Calculated properties

[RPBE] CoSi2 (cobalt disilicide) [Fm-3m], substitutional Nb (Nb_Co) in the off-centre configuration (remark: not checked against measurements): E_f − E_f,min for Nb sites, Co-rich limit bounded by zero native defect formation energy = 1.74 eV, E_f − E_f,min for Nb sites, Si-rich limit bounded by zero native defect formation energy = 0.83 eV, formation energy relative to the most stable Nb site, at the midpoint of the chemical potential range = 1.28 eV
[ωB97M-V/SMD//B3LYP-D4 with 12 explicit outer waters plus a DLPNO-CCSD(T) correction found without them] Zr(OH)4(H2O)2(aq) + H⁺ + CH3O3S⁻ = Zr(CH3O3S)(OH)3(H2O)2(aq) + H2O, ligand, in any protonation state: methanesulfonate (remark: not checked against measurements, and ωB97M-V/SMD's mean absolute error on binding constants is 1.8 log units): logarithmic equilibrium constant log K at 25 °C = 5.4
[LAK on r2SCAN geometries] a-InGaZnO4 cooled at a rate of 270 × 10¹² K/s, O atom (bonded to 3 In and 1 Zn; 3.20 Å from the defect) at an O vacancy holding one H (charge -1; as H on metal; the missing O was bonded to 1 In, 1 Ga and 1 Zn; nearest metals Zn at 1.6 Å, In at 2.0 Å, Ga at 2.5 Å, Zn at 3.1 Å and Zn at 3.5 Å) (remark: such values missed their lab check; a learned potential made the glass; it may ionize in a larger cell; metals trap two of the electrons, and in HSE06 such forms are almost never as stable as charge +1; includes a lasting rearrangement of the glass): electric quadrupole coupling constant C_Q of the O-17 nucleus = -1.33 MHz
[r2SCAN-D4//ωB97X-D3(BJ)] ZrF3(OH2) + F⁻ channel of DEA to gaseous ZrF4(OH2) (remark: not checked against measurements): thermodynamic threshold energy at 0 K = 3.43 eV